Computed values

We ran a mean-field microkinetic model on rev-vdW-DF2 (worse than guessing on published processes) on thermal ALD of TiSi2 on Si-terminated C54-TiSi2(111) from Ti(CH3CH(CH3)O)4, then SiH3N(CH3)2 (doses: 10 Pa for 2 s then 100 Pa for 10 s, with 5 s purges) (remark: this model missed its lab check; the model has no sink for the precursor's carbon, so any that stays limits growth; saturation is unsure, as dense layers rebuild the surface; no growth of TiSi2, with solid SiC favoured; that may be false, as this functional puts deposition too far uphill) and found that its net GPC (Si, 100 °C) is 0.00 atoms/nm², its net GPC (Ti, 100 °C) is 0.00 atoms/nm², its net GPC (Si, 200 °C) is 0.00 atoms/nm², its net GPC (Ti, 200 °C) is 0.00 atoms/nm², its net GPC (Si, 300 °C) is 0.00 atoms/nm² and its net GPC (Ti, 300 °C) is 0.00 atoms/nm².